Crystal & Case & Theory & Remark & Bader charge of Ge (ground state) [e] & Bader charge of Ge (with the core hole, counting its charge) [e] \\
\hline
Ge(100)-(2×1), with one H on each dimer atom & surface Ge atom (bonded to H and 2 Ge, and to Mo of the adsorbate; 0.1 Å above the adsorbate-free surface's top heavy atom) beside reacted MoO2Cl2 (inserted into a surface Ge-Ge bond), coverage 0.78 per nm² & r2SCAN on r2SCAN+rVV10 geometries & other products may be lower & 0.30 & 0.03 \\